PBEsol predicts that InAlN<sub>2</sub> (Pmm2, orthorhombic) has a bulk modulus B of 166 GPa.
optPBE-vdW gives BaLaPt<sub>2</sub>Bi<sub>2</sub> (P-3m1, trigonal) (lattice fixed to that of BaLaNi<sub>2</sub>Bi<sub>2</sub>) a theoretical bandgap of 0.0 eV.
r2SCAN predicts that Ba<sub>2</sub>Au (Fm-3m, cubic) has an average volume per atom of 42 A^3/atom.
PBEsol gives YAuAg (Cmcm, orthorhombic) a resistivity ρ at 300 K of 19 μΩ-cm.